Calculated properties

Crystal  Space group  Case  Functional  Substitution energy [eV]
Si$_{2}$Te$_{2}$I  P$\bar{1}$, no. 2  Ge$_{Si}$ (next to 1 Si and 3 Te), sublattice concentration 1/12  r2SCAN+D3(BJ)  0.16
SrCa6Mg2  P4/mmm  La substituting for Ca (site 2 of 3), 1 in 24  MACE-MPA-0 (machine-learned potential)  0.31
MgBe$_{2}$Te$_{3}$  Cc, no. 9  B$_{Be}$ (site 1 of 2), sublattice concentration 1/12  r2SCAN  3.58
VCo$_{3}$  Pm$\bar{3}$m, no. 221  Al$_{Co}$, sublattice concentration 1/24  HSE06  -1.27